DFT results

formula; space group; method; remark; LiF–NaF mixing energy (Fm-3m endmembers as reference) [meV per atom]
NaLi2F3; Immm; PET-MAD-S 1.6+D3(BJ) (machine-learned potential); doubtful: the cell and its end members may not have kept one structure; 46.74